Task: estimate the PET-OMat-S (machine-learned potential) result for Ge2SnTe3 (space group I4/mmm) (at 6 GPa).
Answer: average volume per atom 26 Å^3/atom

Task: estimate the PBEsol result for Hf3P2S3 (space group P-62m) (+3.6% uniaxial strain along [11-20], other dimensions held).
Answer: mean nearest-neighbour (NN) spacing 2.555 Å, shortest P nearest-neighbour distance 2.781 Å and distance from phosphorus to the furthest atom in its first coordination sphere 2.831 Å